VWAl [P3m1] was studied in DFT-LDA, where its formation energy equals -0.14 eV/atom.
BaBi2Al2O7 [#155] was studied in r2SCAN-L, where its formation energy equals -2.40 eV/atom.